When the Si vacancy on the Si-terminated (011) surface of MnP-type IrSi (lowest-energy termination, no surface reconstruction) is calculated with PBEsol + transition-state theory with r2SCAN vibrations (remark: the same calculation in r2SCAN missed its lab check on pure metals' adatoms; the perfect crystal would probably distort at 0 K; the crystal distorts easily, so it may depend on the cell; may not be converged with the cell's size), the log10 of the surface mass-transport diffusivity δD in cm³/s at 100 °C (across [100], stoichiometric crystal) is -47.4, the log10 of the surface mass-transport diffusivity δD in cm³/s at 300 °C (across [100], stoichiometric crystal) is -34.2 and the log10 of the surface mass-transport diffusivity δD in cm³/s at 400 °C (across [100], stoichiometric crystal) is -30.5.